DFT results

the gas-phase reaction SiMe3(NHiPr) → SiMe3(NH2) + propene | ωB97M-V//PBE0-D3(BJ) (remark: not checked against measurements) | one-step enthalpic barrier at 298 K 286.0 kJ/mol | single-step barrier height in Gibbs free energy at 298 K and 1 bar 288 kJ/mol | single-step barrier height in Gibbs free energy at 500 K and 1 bar 289 kJ/mol | single-step barrier height in Gibbs free energy at 700 K and 1 bar 291 kJ/mol